{"formula": "a-SiO2 with a free-OH surface coverage of 1.4 groups/nm²", "case": "etch step (*O)3Si(OH) + HF(g) + H2O(g) → (*O)2SiF(OH) + *OH + H2O(g) (HF breaking the Si-O back bond, with H2O as the proton's relay), at the Si that starts bonded to O at 1.62, O at 1.64, O at 1.64 and O at 1.66 Å, whose 1.66 Å bond breaks, 1.45 nm² cell", "xc": "HSE06-D3(BJ)//r2SCAN+rVV10 with a ωB97M-V cluster correction", "remark": "not checked against measurements; one patch of a glass that a learned potential made; one site of one small amorphous model; the surface is metastable, as it has a lower form", "simultaneous adsorption energy of both reactant molecules (below zero when bound) [eV]": -1.10, "E(separated products) − E(separated reactants) [eV]": -2.16, "ΔE (separated reactants → adsorbed products) [eV]": -2.76, "desorption energy of the gas-phase product [eV]": 0.60}
{"formula": "a-Si3N4 with 4.3 NH2/nm² and 4.3 NH/nm²", "case": "etch step (*N)SiF3 + HF(g) + H2O(g) → *NH + H2O(g) + SiF4(g) (HF breaking the last Si-N back bond, with H2O as the proton's relay; once the site has reacted with 2 HF; the site also has a dative bond to *NH2), at the Si that starts bonded to F at 1.61, F at 1.61, F at 1.63, N at 1.72 and N at 2.15 Å, whose 1.72 Å bond breaks, 1.16 nm² cell", "xc": "rev-vdW-DF2//r2SCAN+rVV10", "remark": "not checked against measurements; one patch of a glass that a learned potential made; one site of one small amorphous model; the surface is metastable, as it has a lower form", "simultaneous adsorption energy of both reactant molecules (below zero when bound) [eV]": -1.30}